Simulation summary

Formula & Symmetry & Case & Method & Remark & Result \\
\hline
amorphous TiO$_2$ with 4.1 OH/nm² & - & reaction [C2H3O2]* + MoO2Cl2 → Cl* + [C2H3O2]MoO2Cl* at a full inhibitor layer of acetic acid (bound by AcOH + OH* → C2H3O2* + H2O; 4.1 per nm²), less one molecule per cell,, supercell area 1.46 nm², p$_{gas}$ = 10 Pa & transition-state theory on ωB97M-V//r2SCAN+rVV10 & not checked against measurements; from a constrained structure, not a true saddle; one patch of a glass that a learned potential made; the product can fall back, so it assumes a further step that takes 1 s; with estimated vibrations & log10 of the net rate per site in s⁻¹, ignoring competing reactions (250 °C) -8.7; log10 of the net rate per site in s⁻¹, ignoring competing reactions (400 °C) -9.9; log10 of the net rate per site in s⁻¹, ignoring competing reactions (550 °C) -10.6 \\
bare Ru(0001) & - & reaction WCl5 → WCl4* + Cl* (dissociative adsorption), 1.01 nm² cell & r2SCAN+rVV10 & - & W-Cl distance at the transition state (a bond that the reaction breaks) 3.12 Å; lower bound on the transition state's imaginary frequency 119 cm-1 \\
InGaZnO$_4$ with an amorphous structure & - & O atom (bonded to 2 Ga and 1 Zn; 3.25 Å from the defect) at an O vacancy (charge 0; the missing O was bonded to 2 In and 1 Zn; nearest metals In at 1.8 Å, In at 1.8 Å, Zn at 2.9 Å, Zn at 3.4 Å and Ga at 3.6 Å) & HSE06 on r2SCAN geometries & such values missed their lab check; a learned potential made the glass & quadrupole coupling C_Q of ¹⁷O 6.30 MHz \\
α-alumina & R$\bar{3}$c & P incorporated on the Al sublattice (PAl), -2 charge state, P relaxed off-center, excluding scattering by free carriers, orientationally averaged & r2SCAN + T-matrix and Boltzmann transport & this method missed its lab check on dopants that give free carriers; the defect's scattering is probably a little low & threshold defect concentration (lowering the lattice thermal conductivity at 300 K by 10%) 1.9e+19 cm⁻³; threshold defect concentration (lowering the lattice thermal conductivity at 300 K by 50%) 2.8e+20 cm⁻³ \\
KSn2 & P63/mmc & r2SCAN structure & r2SCAN + spin-orbit coupling + Boltzmann transport with a constant mean free path & not checked against measurements & transverse orbital magnetoresistance Δρ/ρ (averaged over three axes, with field times mean free path at 100 T nm) 3.1 %; transverse orbital magnetoresistance Δρ/ρ (averaged over three axes, with field times mean free path at 1000 T nm) 60 %; longitudinal orbital magnetoresistance Δρ/ρ (averaged over three axes, with field times mean free path at 100 T nm) 0.92 %; longitudinal orbital magnetoresistance Δρ/ρ (averaged over three axes, with field times mean free path at 1000 T nm) 13 % \\
a parallel bilayer of WS2 with its upper layer shifted 5/12 of the cell's long diagonal from AbA AbA stacking & - & under a vertical pressure of 4 GPa, sites lettered from the bottom, anions in capitals, AbA BcB is at 1/3 & r2SCAN+rVV10 & not checked against measurements & energy (enthalpy) relative to AbA BcB stacking 19.48 meV per unit cell; interlayer spacing between the facing atomic planes 2.851 Å; electrostatic potential step (vacuum above minus below) -69.2 mV \\
bare molybdenum(110) & - & Mo(CO)6 adsorbed on a full inhibitor layer of 1,2,4-triazole (bound by triazole → C2H3N3*; 2.6 per nm²), 1.54 nm² periodic slab model & optB88-vdW//r2SCAN+rVV10 & not checked against measurements & molecular adsorption energy (negative if bound) -0.68 eV \\
baddeleyite-type hafnium oxide & - & - & RPBE//rev-vdW-DF2 & not checked against measurements & harmonic enthalpy of formation at 298 K (from solid Hf and O2 gas at 1 bar) -3.245 eV/atom \\